Formula  Symmetry  Method  Result
TaSSe  No. 156  PBE+D3(BJ)  crystallographic density D_x 8.175 g cm⁻³; mean NN distance 2.520 Å; cell length a 3.360 Å; c-axis lattice parameter 24.26 Å; average distance from the Ta site to its 6 nearest neighbors 2.532 Å
Cd3BiPAs2  No. 187  DFT-PBEsol  crystallographic density D_x 5.798 g cm⁻³; mean NN distance 2.618 Å; cell length a 4.676 Å; c-axis lattice parameter 10.99 Å; average distance from the Cd site to its first coordination shell 2.673 Å
RbTaO3  No. 160  DFT-PBE  crystallographic density D_x 7.625 g cm⁻³; mean NN distance 2.121 Å; cell length a 5.781 Å; c-axis lattice parameter 7.097 Å; minimum distance from Ta to any other atom 1.941 Å
ZrV2N3  No. 164  DFT-PBEsol  crystallographic density D_x 6.820 g cm⁻³; mean NN distance 2.095 Å; cell length a 3.014 Å; c-axis lattice parameter 7.279 Å; average distance from the V site to its 6 nearest neighbors 2.072 Å